DFT results

We ran r2SCAN meta-GGA on Y2Mn3S3Cl6 in R-3c (remark: the magnetic order is undecided) and found that its total magnetic moment per atom is 0.00 μB per atom.

We ran r2SCAN0 on La2Sm3Th3O12 in R3m and found that its density is 8.20 g/cc and its ΔE vs. competing phases is 49 meV/atom.

We ran r2SCAN meta-GGA on trigonal CaCdSe2 in P3m1 and found that its atomic volume is 28.0 Å^3/atom.

We ran DFT (PBEsol) on the tetragonal Zr3Ti2Fe2Pd4Sn5(001) surface in P4_2/nmc and found that its specific surface energy is 1.58 J/m^2.

When the cubic Fe7Si(201) surface in Pm-3 is calculated with r2SCAN meta-GGA, the work function is 4.15 eV.

We ran r2SCAN+rVV10 on tetragonal Be2TeSe in P-4m2 and found that its atomic volume is 19.6 Å^3/atom.

When hexagonal CaCO3 in P6_3/mmc is calculated with DD-r2SCANH, the calculated band-gap energy is 8.03 eV.

We ran r2SCAN+rVV10 on PaSn in Fm-3m (no spin) and found that its atomic volume is 29.4 Å^3/atom.